DFT results

We ran r2SCAN on the (101) surface of LaFe2Ge2 (space group I4/mmm) (ending in half a plane of La over Fe) and found that its moment within spheres of topmost atoms (Fe) is 2.66 μB.
When the (110) facet of olivine Mn$_{2}$GeS$_{4}$ (terminated by half a layer of Mn over 2 S, GeS$_{2}$, Mn, half a layer of Mn and Mn) is calculated with r2SCAN, the moment within spheres of topmost atoms (Mn) is 4.13 μB.
When the (110) facet of tetragonal calcium nickel cobalt fluoride CaNiCoF$_{6}$ (space group P4$_{2}$nm) (terminated by 2 F over F) is calculated with r²SCAN+U, the moment within spheres of topmost atoms (Ni) is 1.72 μB and the moment within spheres of topmost atoms (Co) is 2.58 μB.
We ran r²SCAN+U on the (010) facet of orthorhombic MnGeO$_{4}$ (space group Cmmm) (terminated by O over MnGeO$_{2}$) and found that its moment within spheres of topmost atoms (Mn) is 2.54 μB.
We ran r²SCAN+U on the (10$\bar{1}$1) facet of trigonal copper gallium chromium oxide Cu$_{2}$GaCrO$_{4}$ (space group P$\bar{3}$m1) (terminated by half a layer of O over half a layer of CuO, half a layer of Cr, half a layer of CuO, half a layer of O and Ga) and found that its moment within spheres of topmost atoms (Cr) is 2.38 μB.
When the (001) facet of orthorhombic FeIr$_{2}$ intermetallic (space group Cmcm) (terminated by FeIr$_{2}$ over FeIr$_{2}$) is calculated with r2SCAN, the moment within spheres of topmost atoms (Fe) is 3.28 μB.
We ran r2SCAN on a NdFe2Si2(101) slab (space group I4/mmm) (terminated by a half layer of Nd, with Fe beneath) (remark: 4f moments left out) and found that its moment within spheres of topmost atoms (Fe) is 2.57 μB.
When the (10$\bar{1}$7) facet of rhombohedral manganese hafnium oxide MnHfO$_{3}$ (space group R$\bar{3}$) (terminated by O over Mn, O and HfO) is calculated with r²SCAN+U, the moment within spheres of topmost atoms (Mn) is 3.98 μB.
When the (010) surface of La2MgRhO6 (space group P21/c) (ending in 2 O over La) is calculated with r2SCAN, the moment within spheres of topmost atoms (Rh) is 0.51 μB.
When the (100) facet of monoclinic strontium osmium oxide Sr$_{7}$Os$_{4}$O$_{19}$ (space group C2/m) (terminated by 2 O over Sr) is calculated with r2SCAN, the moment within spheres of topmost atoms (Os) is 0.41 μB.
We ran r2SCAN on the (100) surface of NpH2 (space group Fm-3m) (ending in half a plane of H over Np) and found that its moment within spheres of topmost atoms (Np) is 3.47 μB.
We ran r2SCAN on the (10-10) surface of Fe7C3 (space group P63mc) (ending in Fe over 2 Fe) and found that its moment within spheres of topmost atoms (Fe) is 2.59 μB.
We ran r2SCAN on the (0001) facet of rhombohedral palladium hafnium fluoride PdHfF$_{6}$ (space group R$\bar{3}$) (terminated by half a layer of Pd over 3 F) and found that its moment within spheres of topmost atoms (Pd) is 0.00 μB.
When the (10$\bar{1}$0) facet of 4H hexagonal perovskite RhBaO$_{3}$ (terminated by half a layer of Ba$_{2}$O$_{2}$ over 2 O) is calculated with r2SCAN, the moment within spheres of topmost atoms (Rh) is 0.54 μB.
When the (010) surface of Ni3V2O8 (space group Cmce) (ending in half a plane of O over NiVO2) is calculated with r²SCAN+U, the moment within spheres of topmost atoms (Ni) is 1.57 μB.
We ran r²SCAN+U+rVV10 on the (100) surface of VF4 (space group P21/c) (ending in F over F and V) and found that its moment within spheres of topmost atoms (V) is 0.75 μB.